DFT results

Formula	Space group	System	Functional	Remark	Substitution energy [eV]
SrMg2Rh	R3m	Cd substituting for Mg (site 1 of 2), 1 in 16	optPBE-vdW	-	-0.2
ADP (H6PNO4)	I-42d, tetragonal	Sb_P, 1-in-4 replacement	vdW-DF-cx	doubtful: it includes the strain energy of another functional's geometry	5.0
RhNiP	P4/nmm	Au substituting for Ni, 1 in 8	HSE06	-	3.2
NbV2	P63/mmc, hexagonal	Ti_V (6-fold site), 1-in-24 replacement	PBEsol	-	0.4
Nb2AlC MAX phase	-	Sb_Al, 1-in-8 replacement	r2SCAN	doubtful	0.7
Y6PdCu5	Cmmm	Mn substituting for Cu (site 2 of 3), 1 in 15	LDA	doubtful: it includes the strain energy of another functional's geometry	1.7
MgY4Rh5	P4/mmm, tetragonal	Hf_Y (14-fold site), 1-in-16 replacement	PET-OMat-S (machine-learned potential)	-	-0.3
wurtzite-stannite Ag2HgSnS4	-	vanadium replacing tin, 1-in-4 replacement	r²SCAN+D3(BJ)-ATM	doubtful: it includes the strain energy of another functional's geometry	-1.2
Sn2Ge2STe3	R3m, rhombohedral	Al_Sn (3-fold site), 1-in-8 replacement	PBEsol	-	-0.2
Ca4MgAu	F-43m, cubic	Al_Mg, 1-in-4 replacement	MACE-MPA-0 (machine-learned potential)	-	-0.2
CaCo4P2	P42/mnm, tetragonal	Zr_Ca, 1-in-4 replacement	PET-MAD-S 1.6 (machine-learned potential)	-	-1.0
Ge13SiC2	P1, triclinic	Pb_Ge (site 2 of 13), 1-in-26 replacement	PET-OMAD-S (machine-learned potential)	-	0.6
FrTe	Pbam	Sb substituting for Te, 1 in 16	HSE06	-	1.5
Mg2NiCu3	R-3m, rhombohedral	Al_Mg, 1-in-8 replacement	PET-MAD-S 1.6 (machine-learned potential)	-	-0.1
Fr2AgTlI6	Fm-3m	Sn substituting for Tl, 1 in 4	PBEsol	doubtful	-0.9
Fe7Ni	P4/mmm, tetragonal	Co_Ni, 1-in-4 replacement	r2SCAN	doubtful: it includes the strain energy of another functional's geometry	0.4